Computed values

## melt-quenched amorphous W<sub>0.62</sub>Zn<sub>0.38</sub>
r²SCAN results
remark: a learned potential made the glass; some cells are partly ordered; this method failed its lab check
thermal conductivity at 100 K: 1.76 W/mK
thermal conductivity at 150 K: 2.47 W/mK
thermal conductivity at 200 K: 3.16 W/mK
thermal conductivity at 250 K: 3.82 W/mK
thermal conductivity at 400 K: 5.80 W/mK
thermal conductivity at 500 K: 7.14 W/mK

## glassy Zn<sub>0.78</sub>Ga<sub>0.12</sub>Al<sub>0.1</sub>O<sub>x</sub>
r2SCAN+rVV10 results
remark: a learned potential made the glass
average Born effective charge of Al: 2.66 e
average Born effective charge of Ga: 2.83 e
average Born effective charge of O: -2.00 e
average Born effective charge of Zn: 2.07 e

## glassy hafnium scandium oxynitride (Hf<sub>0.52</sub>Sc<sub>0.48</sub>O<sub>0.704</sub>N<sub>0.704</sub>)
r2SCAN+rVV10 results
remark: a learned potential made the glass
harmonic heat capacity at 500 K: 0.396 J g⁻¹ K⁻¹
harmonic heat capacity at 600 K: 0.409 J g⁻¹ K⁻¹

## glassy Si<sub>0.47</sub>B<sub>0.25</sub>Zn<sub>0.16</sub>La<sub>0.12</sub>O<sub>x</sub>
r2SCAN+rVV10 results
remark: a learned potential made the glass
harmonic heat capacity at 500 K: 0.760 J g⁻¹ K⁻¹
harmonic heat capacity at 600 K: 0.806 J g⁻¹ K⁻¹